Within DFT (r2SCAN), BaSr3Li4Sb4 (C2/m, No. 12) is found to have a mean distance between the lithium site and the 3 closest atoms of 2.790 Å.
LiSnH (P2_1/m, No. 11) was studied in DFT (r2SCAN), where its mean distance between the lithium site and the 3 closest atoms equals 2.209 Å.